Computed values

HfIn2Rh4Si [P4/mmm], +2% biaxial strain in the (001) plane | DFT-r2SCAN | strain normal to the (001) plane -2.679 %
InSb2Sn [P4/mmm], -3% biaxial strain in the (001) plane | DFT-r2SCAN | strain normal to the (001) plane 0.781 %
InSc4N5 [I4/m], -1.5% biaxial strain in the (001) plane | DFT-r2SCAN | strain normal to the (001) plane 1.018 %
InNi2Pd [P4/mmm], -1% biaxial strain in the (001) plane | DFT-r2SCAN | strain normal to the (001) plane 1.324 %
Ta5Nb2 [I4/mmm], -4.5% biaxial strain in the (001) plane | DFT-r2SCAN | strain normal to the (001) plane 5.977 %
AlNi4Si3Y2 [P-4m2], -0.8% biaxial strain in the (001) plane | DFT-r2SCAN | strain normal to the (001) plane 0.852 %
Al5CoMn4 [P4/mmm], +1% biaxial strain in the (001) plane | DFT-r2SCAN | strain normal to the (001) plane -1.179 %
Mn5Ta4V [P4/mmm], +1% biaxial strain in the (001) plane | DFT-r2SCAN | strain normal to the (001) plane -0.492 %
Co4PtAl5 [P4/mmm], +0.8% biaxial strain in the (001) plane | DFT-r2SCAN | strain normal to the (001) plane -0.823 %
HfO4W [P4/nmm], -1% biaxial strain in the (001) plane | DFT-r2SCAN | strain normal to the (001) plane 0.616 %
AuIn3N4Sr4 [I4mm], +1.5% biaxial strain in the (001) plane | DFT-r2SCAN | strain normal to the (001) plane -0.758 %
Co4Cr3Fe [I4/mmm], +3% biaxial strain in the (001) plane | DFT-PBEsol (remark: doubtful) | strain normal to the (001) plane -2.554 %